Computed values

thermal ALD of NiSi on Ni/Si-terminated NiSi(111) from NiCp(NO), then Si2H6, doses: 10 Pa for 2 s then 100 Pa for 10 s, with 5 s purges
functional: a mean-field microkinetic model on optB88-vdW//rev-vdW-DF2 (worse than guessing on published processes)
remark: this model missed its lab check; the model has no sink for the precursor's carbon, so any that stays limits growth; saturation is unsure, as dense layers rebuild the surface; no growth of NiSi, with solid Si3N4 favoured; that may be false, as this functional puts deposition too far uphill; not yet steady
net Ni growth per cycle at 100 °C: 0.0050 atoms/nm²
net Si growth per cycle at 100 °C: 0.0056 atoms/nm²
net Ni growth per cycle at 200 °C: 0.00 atoms/nm²
net Si growth per cycle at 200 °C: 0.00 atoms/nm²